DFT results

[SCAN] tetragonal SnTe3 (P4/mmm): cell volume per atom = 31.6 A^3/atom
[r²SCAN] monoclinic BaSrCdTeO6 (Cm): cell volume per atom = 14.3 A^3/atom
[r²SCAN] monoclinic BaSr3Ag4P2As2 (Cm): cell volume per atom = 24.9 A^3/atom
[r²SCAN] W5Mo4 (I4/mmm): cell volume per atom = 15.8 A^3/atom